Simulation summary

* Pca2_1 ZrO₂ (110) slab in vacuum (8 cation layers), polar axis along c, 1 H₂O adsorbed on each surface per 37 Å² cell: one-shot HSE06 on r²SCAN+rVV10 orbitals and geometries (remark: not checked against measurements) energy with respect to the bulk monoclinic (P21/c) phase and isolated H₂O at 0 K 258.4 meV per cation, parent-crystal ΔE vs. bulk monoclinic (P21/c) 62.4 meV per cation
* m-Hf₀.₅Zr₀.₅O₂ (001) slab in vacuum (P21/c, 2 cation layers), cations ordered in alternating Hf and Zr planes, 2 H₂O per surface, in-plane cell area 27 Å²: HSE06 on r²SCAN+rVV10 geometries (remark: not checked against measurements) energy with respect to the bulk monoclinic (P21/c) phase and isolated H₂O at 0 K 38.0 meV per cation, parent-crystal ΔE vs. bulk monoclinic (P21/c) 0.1 meV per cation